We ran r²SCAN+rVV10 on OH adsorbed on bare bixbyite In2O3(111) (coverage 0.56 per nm², intact) and found that its d_min(O_ads-In_surf) is 2.23 Å and its largest Δd(O-H) on adsorption is -0.012 Å.